am-InGaZnO4, O vacancy holding one H (charge 0; as H on metal; the missing O was bonded to 3 In; nearest metals In at 2.0 Å, In at 2.2 Å, In at 2.3 Å, Zn at 3.1 Å and In at 3.1 Å)
functional: LAK on r²SCAN geometries
remark: not checked against measurements; a learned potential made the glass; the structure isn't a minimum in HSE06; it may ionize in a larger cell; this form is never the stable one in HSE06
RMS field spread σB of the whole In, Ga and H EPR hyperfine pattern about its center of gravity: 258.9 mT
second-moment width √M2 of the full In, Ga and H ESR hyperfine envelope omitting the nucleus with the largest share of M2: 73.6 mT
normalized participation ratio of the spin density (~170-atom cell): 0.055

Ru(0001)-p(2×2)-O (θ = 1/4, hcp sites), C atom (bonded to H and 2 C, and to Ru of the surface; C-C 1.44 to 1.45 Å, C-surface Ru 2.40 Å) of intact adsorbed CpH, coverage 0.99 per nm²
functional: r²SCAN ΔSCF on r²SCAN+rVV10 geometries
remark: its lab check passed, but had no case like this; a bond of the surface opens
binding energy of the C 1s photoemission line (zero at the Fermi level, calibrated using one measured line): 284.30 eV

SiH2I2* → SiHI2* + H* on Br-precovered, Si-terminated tetragonal MoSi2(112) (6.5 Br/nm²), 1.24 nm² cell
functional: rev-vdW-DF2
remark: this method missed its lab check on clean surfaces' barriers; the surface itself rearranges; the layer has a lower arrangement that the search missed; the layer rearranges into a higher form than its reference, and a lower one may exist
ETS − EIS, with the adsorbed reactant as initial state: 1.56 eV

Pca2_1 Hf0.5Zr0.5O2 (100) slab in vacuum (6 cation layers), polar axis c, Hf and Zr in alternate planes, 1×2 cell, bare, doped with 2 In for Hf and 1 O vacancy per 51 Å² cell, dopants in the middle layers
functional: r²SCAN+rVV10
remark: not checked against measurements; the doped film is only metastable; the k-mesh can miss a band edge
ionisation energy at the face with the higher vacuum level before doping: 7.47 eV
ionization energy of the face with the lower pre-doping vacuum level: 7.65 eV
EA of the face with the higher vacuum level before doping: 3.82 eV
electron affinity of the surface that had the lower vacuum level before doping: 3.99 eV
computed electronic band gap (counting any surface states): 3.65 eV

TiN(100) surface without adsorbates, one impact of a neutral 25 eV O atom, incident along the normal, aimed at a point 0.1 Å from the highest Ti atom, on a line that passes 0.10 Å from Ti 0.2 Å below the top and 0.10 Å from N 2.2 Å below the top, slab at 0 K, depths below the host's highest atom, negative above it
functional: r²SCAN molecular dynamics
remark: the pseudopotentials make the closest collision's repulsion too high; one trajectory, not a mean
projectile depth d(t = 0.5 fs): -3.01 Å
projectile depth d(t = 4.1 fs): -2.38 Å
projectile depth d(t = 7.6 fs): -1.75 Å
projectile depth d(t = 11 fs): -1.13 Å
projectile depth d(t = 13 fs): -0.88 Å
projectile depth d(t = 18.4 fs): -1.27 Å

fluorinated bixbyite In2O3(111), with 10.1 F per nm², etch step *InF4 + *O + HF(g) + H2O(g) → *InF4-F + *O-H + H2O(g) (HF splitting its H-F bond over InF4 and O, with H2O as the proton's relay), 1.78 nm² cell
functional: r²SCAN+rVV10
remark: one edge is a state of the slab's back; the surface has many forms, and lower ones may exist
computed thin-slab energy gap before the reaction step, taking surface states into account: 1.51 eV

a single Mn adatom on Ti(0001) under 3% of biaxial tension
functional: transition-state theory on PBEsol
remark: not checked against measurements; a lower route may have been missed; functionals disagree on its spin
per-path rate constant for hopping in the lowest-barrier direction at 25 °C: 4.4e+07 s⁻¹
per-path rate constant for hopping in the lowest-barrier direction at 100 °C: 3.9e+08 s⁻¹
per-path rate constant for hopping in the lowest-barrier direction at 250 °C: 4.8e+09 s⁻¹
per-path rate constant for hopping in the lowest-barrier direction at 400 °C: 1.9e+10 s⁻¹

gas-phase oxidative addition of H2S to PtCl2(CO)2 to form PtH(SH)Cl2(CO)2
functional: PBE0-D3(BJ)//ωB97X-D3(BJ)
remark: the same calculation in ωB97M-V missed its lab check on activation energies
enthalpy of the singlet transition state relative to the separated reactants at 298 K: 147.8 kJ/mol